DFT results

Calculations on La3Ti4O12 (R-3c) (double counting: following, kelvin: 600) with r2SCAN+DMFT at 600 K yield a magnetic-ion character at the poorer band edge in DMFT, set to 0 if gapless or if a wide band determines the gap of 0.00 %.